When the CFI polymorph of SiO$_2$ under 2 bar at 270 K (Xe alone) is calculated with VASP (PBE-D3), the Q$_{ads}$ is 25.5 kJ/mol and the barrier to molecular transport through the crystal is 1.23 RT.